Simulation summary

wurtzite GaAs (P63mc), -1.5% biaxial strain in the (11-20) plane; TPSSh; computed band gap E_g: 1.17 eV [measured: unstrained GaAs (zincblende, F-43m): band gap 1.43 eV]